Formula & Case & Functional & Remark & ¹⁷O quadrupole coupling constant (C_Q) [MHz] & η (EFG) \\
\hline
a-InGaZnO$_4$ obtained at a quenching rate of 270 K ps⁻¹ & O atom (bonded to 1 In, 1 Ga and 1 Zn; 3.32 Å from the defect) at an O vacancy holding one H (charge +1; as H on metal; the missing O was bonded to 2 In, 1 Ga and 1 Zn; nearest metals Ga at 1.8 Å, Zn at 2.2 Å, In at 2.6 Å, In at 2.8 Å and Ga at 3.3 Å) & DFT-r2SCAN & such values missed their lab check; a learned potential made the glass & 4.57 & 0.39 \\